Crystal; Space group; Case; Method; Remark; Result; experiment
KLuF₄; R3̄m; -; PET-MAD-S 1.6 (machine-learned potential); -; "shear modulus (Hill average) 30.75 GPa; Young's modulus (Hill average) 78.68 GPa; elastic constant C11 111.4 GPa; elastic constant C12 53.52 GPa; elastic constant C13 32.54 GPa; elastic constant C33 85.74 GPa"; -
W₂Ti₂C₃Si; P3̄m1; Nb dopant on a W site (NbW) (6-fold site), Nb doping level: 8.33%; DFT (r2SCAN); -; "lattice constant a 3.079 Å; lattice constant c 22.49 Å; mean distance from the doped site to its 6 nearest neighbours 2.216 Å; change in volume per atom 0.286 %"; -
SnPbSi₆(112̄0); R3m; d_slab = 12.3 Å; MACE-MPA-0 (machine-learned potential); -; surface energy 0.6 J/m2; -
ordered Mg₀.₅Zn₀.₅O; P3m1; N dopant on an O site (NO) (next to 3 Mg and 1 Zn), 1 out of 18; WC; -; "net spin moment of the cell 1 μB; largest spin moment on one atom 0.620 μB"; -
Pb3Sn2S2Se3; Cm; Bi substituting for Pb (site 1 of 3), 1 in 9; PET-MAD-S 1.6 (machine-learned potential); -; substitution energy 0.9 eV; -
CoNi2Si6; P-3m1; -; DFT (PBE); -; density of states within about 0.2 eV of the Fermi level 0.169 states/eV per atom; -
Ge₄SiC₃(112̄0); P3m1; d_slab = 5.0 Å; PW91; doubtful: it includes the strain energy of another functional's geometry; surface energy 0.8 J/m2; -
GaSc3B2N6; Cm; -; vdW-DF-cx; -; electron effective mass 1.55 m_e; -
ordered Hf₀.₇₅Ti₀.₂₅S₀.₂₅Se₁.₇₅; Cm; -; PW91; -; calculated band gap 0.0 eV; -
InCl; Cmcm; (001) surface, 13.4 Å film; HSE06@PBE; -; ionization potential 5.4 eV; -
cubic antiperovskite Ca₃SiO; -; -; DFT (PBEsol); -; bulk modulus 68 GPa; -
ordered GaAs₀.₂₅Sb₀.₇₅; R3m; neutral vacant As site (VAs), 32-atom cell, μ_i = μ_i(pure element); PET-OMat-S (machine-learned potential); -; formation energy 2.5 eV; -
rock-salt TiN(001); Fm3̄m; d_slab = 6.4 Å; WC; -; work function 3.0 eV; TiN (Fm-3m): work function = 4.6 eV
ordered LiZnAs₀.₇₅P₀.₂₅; P4̄3m; -; DFT (PBE); -; "hole mass (harmonic mean over directions) 0.136 m_e; shear modulus (Hill average) 42.77 GPa; Young's modulus (Hill average) 102.4 GPa; highest zone-centre vibration of the computed cell 367.3 cm⁻¹; energy of mixing from LiZnP and LiZnAs in the F-43m structure 3.880 meV/atom; Poisson's ratio (Hill average) 0.197"; -
AlSb; F4̄3m; -; DFT (PBE); doubtful: it includes the strain energy of another functional's geometry; formation energy -0.2 eV/atom; formation enthalpy = -50.2 kJ/mol (zincblende, 300 K)
PbCdTe₂(112̄0); R3̄m; d_slab = 8.7 Å; DFT (LDA); -; surface energy 0.4 J/m2; -